[hybrid DFT (HSE06)] hexagonal GaN, Fe_Ga center, charge 0, spin 5/2, about C3v symmetry, nucleus: Ga with 4 N at 1.95 to 1.96 Å, 5.18 Å from the atom with the most spin: nuclear quadrupole coupling constant (NQCC) of gallium-69 = 2.19 MHz, EFG asymmetry (Vxx − Vyy)/Vzz = 0.00, Voronoi atomic spin population ρ = 0.000 electrons
[hybrid DFT (HSE06)] indium gallium zinc oxide (InGaZnO₄) (space group P2/m), v_Ga–Sn_Ga, Ga and Zn ordered in rows, charge -1, spin 1/2, about C1 symmetry, nucleus: Ga with 5 O at 1.85 to 2.21 Å, 1.88 Å from the atom with the most spin (remark: this charge is never the stable one): nuclear quadrupole coupling constant (NQCC) of gallium-69 = -13.6 MHz, EFG asymmetry (Vxx − Vyy)/Vzz = 0.23, Voronoi atomic spin population ρ = -0.010 electrons, spin-up minus spin-down s occupation in the atom's PAW sphere = -0.005 electrons, p contribution to the site's PAW-sphere spin magnetisation = -0.010 electrons, integrated d spin density inside the atomic PAW sphere = 0.002 electrons
[hybrid DFT (HSE06)] beta-Ga₂O₃, v_Ga–Ge_Ga, charge 0, spin 1, on the Ga site with 4 O at a mean 1.84 Å and the Ga site with 4 O at a mean 1.84 Å, about C2h symmetry, nucleus: Ga with 4 O at 1.83 to 1.88 Å, 3.25 Å from the atom with the most spin, mean of 4 alike: nuclear quadrupole coupling constant (NQCC) of gallium-69 = 14.8 MHz, EFG asymmetry (Vxx − Vyy)/Vzz = 0.50, Voronoi atomic spin population ρ = -0.001 electrons